Computed values

We ran RPBE//r²SCAN+rVV10 on the reaction Ga(SCH3)3* → Ga vacancy + Ga(SCH3)3(g) at a top Ga atom (originally bonded to 5 F) on GaF3(01-12) at its fivefold site (2.01 nm² cell) (remark: not checked against measurements; a state may be metastable) and found that its energy required for desorption of the etch product is 1.08 eV.

We ran PBEsol on rescaled r²SCAN geometries on the complex of substitutional Ru_Ni with off-centre O_Ni in NiAl in Pm-3m, No. 221 (CsCl type structure, 108-site supercell, 3.25 Å apart, on lattice sites 2.86 Å apart, sharing 2 host neighbours, O beside 4 Al and 1 Ni) (remark: not checked against measurements; may include binding to the vacancy beside O) and found that its Eb (positive if bound) is -0.060 eV.

We ran r²SCAN+rVV10 on a top Al atom (originally bonded to 6 F) carrying 2 hfac (the surface has 2 F fewer) on α-AlF3(01-12) at its sixfold-coordinated site (1.92 nm² cell) (remark: a state may be metastable) and found that its Bader net atomic charge (NAC) of Al is 2.65 e, its total Bader charge of the ligands is -1.72 e, its outward displacement of the Al atom is -0.16 Å, its shortest Al-surface bond distance, d_min is 1.77 Å and its number of bonds still linking the Al atom to the surface is 4.

We ran harmonic transition-state theory on optB88-vdW//rev-vdW-DF2 on the reaction H2* + Cl* → HCl* + H* on Si-terminated tetragonal WSi2(112) precovered with 8.0 Cl per nm² (1.24 nm² cell) (remark: the same calculation in rev-vdW-DF2 missed its lab check on clean surfaces' barriers; the surface itself rearranges; the layer rearranges into a lower form than its reference; the layer has a lower arrangement that the search missed; the barrier may be too high, as the path starts above the reactants' lowest state; may include a further rebuilding of the surface; DFT didn't follow the whole path) and found that its log10 of the forward reaction rate per site in s⁻¹ at unit coverages and 200 °C is -6.7, its log10 of the forward reaction rate per site in s⁻¹ at unit coverages and 300 °C is -4.0 and its log10 of the forward reaction rate per site in s⁻¹ at unit coverages and 400 °C is -2.1.

When a Hf atom (bonded to 6 O at 2.02 to 2.24 Å; 2.1 Å from the defect's centre; 4.0 Å into the monoclinic HfO2 from the interface) at an O vacancy (charge -1; spin moment 1 μB; 2.5 Å into the monoclinic HfO2 from the interface) in a stack of interface model of monoclinic HfO2(001) on a-SiO2 is calculated with PBEsol ΔSCF on HSE06 geometries (remark: atoms' shifts narrowly missed their lab check; one small model of the interface; the mean of any spin-split line; includes a move of the unpaired electrons, which photoemission may not show; the frozen core made Hf's shifts 21% too large in test molecules), the Hf 4f core-level shift relative to the same atom in the defect-free structure is -1.35 eV.

When Na on Zn's site next to a vacancy of S in zinc-blende ZnS in F-43m (charge -1, atom: Na with 3 S at 2.63 Å and 3 Zn at 3.15 to 3.16 Å, part of the defect) is calculated with PBEsol ΔSCF on r²SCAN geometries (remark: such values missed their lab check, which had only other elements), the Na 1s core-level binding energy shift relative to substitutional Na on the Zn site in charge state -1 is 0.77 eV.

We ran HSE06 on r²SCAN geometries on an O atom (bonded to 3 In; 3.95 Å from the defect) at an O vacancy (charge +2; the missing O was bonded to 3 In; nearest metals In at 2.3 Å, In at 2.4 Å, In at 3.3 Å, In at 3.4 Å and In at 4.0 Å) in amorphous In2O3 (remark: such values missed their lab check; a learned potential made the glass; includes a lasting rearrangement of the glass) and found that its C_Q (e²qQ/h) of ¹⁷O is 5.82 MHz.

We ran HSE06 on an Ag dopant on a Bi site (Ag_Bi) in α-Bi2Se3 (with the pure elements as reservoirs) (remark: not checked against measurements) and found that its formation energy with the Fermi level at midgap is 1.11 eV, its most stable charge state with the Fermi level at midgap is -2 e and its E_f(q = -2, EF = E_VBM) is 1.94 eV.

When the Zr self-interstitial (Zr_i) in m-ZrO2 (net spin 0 μB at charge +2 and 1 μB at charge +1) is calculated with HSE06, the trap level Et − Ev (+2/+1) is 4.02 eV and the trap depth Ec − Et (+2/+1) is 1.27 eV.

We ran rev-vdW-DF2 on hydrogen adatom layer on the aluminum-terminated Ni2Al3(10-11) surface (1.21 nm² cell) (remark: lies above a mixture of thinner and denser layers in rev-vdW-DF2) and found that its WF at 6.6 per nm² is 4.89 eV, its WF at 8.3 per nm² is 4.38 eV and its average QTAIM (Bader) charge per adsorbate at 8.3 nm⁻² is -0.80 e.

When an O atom (bonded to 1 In and 2 Ga; 3.19 Å from the defect) at an O vacancy (charge 0; the missing O was bonded to 2 Ga; nearest metals Ga at 1.6 Å, Ga at 1.7 Å, Ga at 2.6 Å, In at 3.3 Å and In at 3.5 Å) in amorphous In-Ga oxide (In:Ga = 1:2) is calculated with HSE06 on r²SCAN geometries (remark: such values missed their lab check; a learned potential made the glass), the C_Q (e²qQ/h) of ¹⁷O is 5.25 MHz.

When Nb_5 on hydroxylated m-HfO2(-111) (2.3 terminal and 2.3 bridging OH groups per nm²) (lowest flat-lying form) is calculated with r²SCAN+rVV10 (remark: the flat form isn't level), the closest Nb···Nb contact within the cluster is 2.25 Å, the d_min to surface O is 2.17 Å, the net Bader charge of the cluster is 1.08 e, the cluster net spin magnetic moment from Hirshfeld analysis is 1.1 μB and the adhesion energy of the cluster to the support, without cluster relaxation energy (positive = attractive) is 7.25 eV.